DFT results

We ran MACE-MPA-0 (machine-learned potential) on Pb₃SnO (Pm3̄m, #221) and found that its bulk elastic modulus is 64 GPa. We ran hybrid DFT (HSE06) on TaIrSi (Pnma, #62) and found that its bulk elastic modulus is 286 GPa. When MnFe₂PdPt₂ (P4mm, #99) (on the lattice of MnFe2PdNi2) is calculated with DFT (r2SCAN), the bulk elastic modulus is 344 GPa. We ran rev-vdW-DF2 on COSe (R3m) (on the lattice of COS) and found that its bulk elastic modulus is 13 GPa. We ran hybrid DFT (HSE06) on Zr₄C₂PSe (P6̄m2, #187) (on the lattice of Ti4C2PSe) and found that its bulk elastic modulus is 403 GPa. When Zr3NbIn2C2 (P3m1) is calculated with DFT (r2SCAN), the bulk elastic modulus is 133 GPa. We ran PET-MAD-S 1.6 (machine-learned potential) on ZrTiGe₂Se₂ (P4mm, #99) and found that its bulk elastic modulus is 99 GPa. We ran MEAM (force field) on Mn5Fe (Cm) and found that its bulk elastic modulus is 141 GPa. We ran SevenNet-l3i5 (machine-learned potential) on MnCoP (P6̄2m, #189) and found that its bulk elastic modulus is 128 GPa. We ran DFT (r2SCAN) on TeO3 (R-3c) and found that its bulk elastic modulus is 114 GPa. We ran DFT (PBEsol) on TiBi₂FeO₆ (R3, #146) and found that its bulk elastic modulus is 107 GPa. When HfReSe₃Te (P3m1, #156) is calculated with r²SCAN+rVV10 (remark: doubtful), the bulk elastic modulus is 28 GPa.